Calculated properties

Calculations on ScNaTe2 (#166) with r²SCAN yield a conduction-band effective mass of 0.62 m₀.
With r²SCAN, we obtain for TlAgNa2Br2Cl4 (#1) a conduction-band effective mass of 0.55 m₀.
Calculations on BiCaBaAsO6 (#146) with SOGGA11 yield a conduction-band effective mass of 0.44 m₀.
Calculations on ZnHg2Cd2S5 (#8) with GGA-PBEsol yield a conduction-band effective mass of 0.06 m₀.
Calculations on Si2Se3O (#5) with r²SCAN yield a conduction-band effective mass of 0.58 m₀.
Calculations on SnCaSr (#216) with LDA yield a conduction-band effective mass of 0.46 m₀.
Calculations on CdCa2I6 (#162) with LDA (remark: doubtful) yield a conduction-band effective mass of 0.34 m₀.
Calculations on BiCu2LaO2S2 (#99) with MS-B86bl yield a conduction-band effective mass of 0.27 m₀.
With EV93, we obtain for NaRbTe (#129) a conduction-band effective mass of 0.27 m₀.
With SOGGA, we obtain for ordered In0.2Ga0.8P (#160) (remark: doubtful) a conduction-band effective mass of 0.19 m₀.
Calculations on CaGe2Br6 (R-3m) with LDA yield a conduction-band effective mass of 0.36 m₀.
Calculations on PtTeO4 (#82) with GGA-PBEsol yield a conduction-band effective mass of 0.70 m₀.